First-principles data

tetragonal Hf₀.₅Zr₀.₅O₂ (P42/nmc), +2% biaxial strain relative to the polar phase's (101) plane, lowest-energy orientation for this phase, one Hf₁₆Zr₁₆O₆₄ SQS cell by r2SCAN+rVV10 (remark: the tetragonal cell is distorted, and is tetragonal only on average) => mean Born dynamical charge of Hf 5.25 e, mean Born dynamical charge of Zr 5.36 e, mean Born dynamical charge of O -2.65 e
monoclinic (P21/c) HfO2 with uncompensated vacancies on 1.56% of the O sites, clamped to the polar phase's (001) plane at +2% biaxial strain, in its own lowest orientation, Hf32O63 cell by r2SCAN+rVV10 => mean Born dynamical charge of Hf 5.10 e, mean Born dynamical charge of O -2.59 e
tetragonal HfO₂ (P42/nmc), +1% biaxial strain relative to the polar phase's (111) plane, lowest-energy orientation for this phase by r2SCAN+rVV10 => mean Born dynamical charge of Hf 5.26 e, mean Born dynamical charge of O -2.63 e
tetragonal (P42/nmc) HfO2 with N on 3.12% of the anion sites and compensating vacancies on 1.56% of the O sites, clamped to the polar phase's (111) plane at 0% biaxial strain, in its own lowest orientation, Hf32O61N2 cell by r2SCAN+rVV10 (remark: the tetragonal cell is distorted, and is tetragonal only on average) => mean Born dynamical charge of Hf 5.21 e, mean Born dynamical charge of O -2.63 e, mean Born dynamical charge of N -3.19 e